Calculated properties

compound  space group  method  surface energy [J m-2]
ZnCu2LaCaSrSi3(10-13) slab  P63mc  r2SCAN  1.16